Calculated properties

Formula	Space group	Case	Theory	Remark	Result
4H-SiC	P63mc	Cl on C's site next to interstitial O	DFT-r2SCAN	-	pairing energy (positive = bound) for (Cl_C–O_i)^3+ from Cl_C^3+ + O_i^0 0.33 eV; pairing energy (positive = bound) for (Cl_C–O_i)^+ from Cl_C^+ + O_i^0 3.12 eV; pairing energy (positive = bound) for (Cl_C–O_i)^0 from Cl_C^0 + O_i^0 3.01 eV; pairing energy (positive = bound) for (Cl_C–O_i)^- from Cl_C^+ + O_i^2- 2.38 eV
α-quartz SiO2	-	carbon-sulfur pair (CSi–SO)	PBE0	C_Si–S_O can rearrange into a lower defect	pairing energy (positive = bound) for (C_Si–S_O)^+ from C_Si^0 + S_O^+ 1.37 eV; pairing energy (positive = bound) for (C_Si–S_O)^0 from C_Si^0 + S_O^0 0.91 eV
ZB GaAs	-	arsenic-arsenic pair (AsGa–AsGa)	DFT-r2SCAN	the host may rearrange around As_Ga–As_Ga(0)	pairing energy (positive = bound) for (As_Ga–As_Ga)^0 from As_Ga^0 + As_Ga^0 0.17 eV
m-HfO2	-	vacancy-hydrogen pair (V_Hf–H_i)	DFT-HSE06	the host may rearrange around v_Hf–H_i(0); the host may rearrange around v_Hf(-1)	pairing energy (positive = bound) for (V_Hf–H_i)^0 from V_Hf^- + H_i^+ 1.70 eV
m-ZrO2	-	aluminum-hydrogen pair (Al_Zr–H_i)	DFT-HSE06	the host may rearrange around Al_Zr–H_i(+2); the host may rearrange around Al_Zr(+1)	pairing energy (positive = bound) for Fermi level at the host's own trapped hole's level 0.09 eV
C	Fd-3m	Si on C's site next to Sn on C's site	DFT-HSE06	Si_C–Sn_C(-2) may not be converged	pairing energy (positive = bound) for Fermi energy at the conduction band edge -1.96 eV
wurtzite GaN	P63mc, no. 186	carbon-gallium pair (C_N–Ga_i)	DFT-HSE06	-	pairing energy (positive = bound) for Fermi energy at mid-gap 2.22 eV; pairing energy (positive = bound) for Fermi energy at the conduction band edge 1.30 eV; pairing energy (positive = bound) for neutral pair from neutral constituents 3.71 eV
wurtzite BeO	P63mc	Li on Be's site next to a vacancy of O	PBE0	some electrons of Li_Be–v_O(-4) may be the host's own; Li_Be–v_O(-4) has rearranged away from the named sites; Li_Be–v_O(-4) may not be converged; v_O(-3) has rearranged away from the named sites	pairing energy (positive = bound) for (Li_Be–V_O)^4- from Li_Be^- + V_O^3- -1.32 eV